First-principles data

La<sub>2</sub>SbO<sub>2</sub> [I4/mmm, No. 139] / DFT (LDA) / formation energy -2.9 eV per atom
Ta4Nb3 [R-3m] / DFT-PBEsol / formation energy 0.0 eV per atom
BaB<sub>2</sub>SiSe<sub>6</sub> [P1, No. 1] / DFT-PBEsol / formation energy -0.7 eV per atom
Mn<sub>2</sub>Fe<sub>4</sub>Al<sub>3</sub>In<sub>3</sub> [I4/mmm, No. 139] / DFT (LDA) (remark: doubtful: it includes the strain energy of another functional's geometry) / formation energy 0.2 eV per atom
Pd3PtS8 [P-3m1] / SevenNet-0 (machine-learned potential) (remark: doubtful: it includes the strain energy of another functional's geometry) / formation energy -0.2 eV per atom
Ba<sub>2</sub>AgCuAl<sub>6</sub> [R-3m, No. 166] / DFT-PBEsol / formation energy -0.1 eV per atom
Ba<sub>2</sub>PtO<sub>4</sub> [Pbam, No. 55] / DFT-r2SCAN / formation energy -1.9 eV per atom
Sc<sub>2</sub>Rh<sub>3</sub>Ge [R-3m, No. 166] / OFR2 (remark: doubtful: it includes the strain energy of another functional's geometry) / formation energy -0.9 eV per atom